Simulation summary

Compound  Case  Method  Remark  Result
Mo-doped SnO2 (P42/mnm, 6.25% of Sn sites substituted, 1.7×10²¹ cm⁻³)  neutral dopants in a periodic supercell, undoped r2SCAN lattice parameters, without SOC  HSE06 on r²SCAN geometries  not checked against measurements  calculated mean energy of the lowest majority-spin impurity band in the gap (above the valence band edge) 1.29 eV; calculated bottom of the lowest majority-spin impurity band in the gap (above the valence band edge) 1.20 eV; calculated top of the lowest majority-spin impurity band in the gap (above the valence band edge) 1.35 eV; fractional occupation of the lowest-energy majority-spin impurity band in the gap 100 %; share on Mo of the lowest majority-spin impurity band in the gap 75 %; share on Mo's neighbors of the lowest majority-spin impurity band in the gap 9 %
SiC (polytype 3C, space group F-43m, dopant Ga, C-site dopant occupancy 3.12%, concentration 1.5×10²¹ cm⁻³)  neutral dopants in a periodic supercell, undoped r2SCAN lattice parameters, without SOC  LAK on r²SCAN geometries  not checked against measurements; the valence band edge is ill-defined  calculated mean energy of the lowest majority-spin impurity band in the gap (above the valence band edge) 0.61 eV; calculated bottom of the lowest majority-spin impurity band in the gap (above the valence band edge) 0.43 eV; calculated top of the lowest majority-spin impurity band in the gap (above the valence band edge) 1.08 eV; fractional occupation of the lowest-energy majority-spin impurity band in the gap 100 %; share on Ga of the lowest majority-spin impurity band in the gap 31 %; share on Ga's neighbors of the lowest majority-spin impurity band in the gap 26 %